Simulation summary

crystal & method & calculated energy gap [eV] & measured \\
\hline
diamond (C) & evGW0@r²SCAN & 5.76 & band gap 5.47 eV (diamond, undoped) \\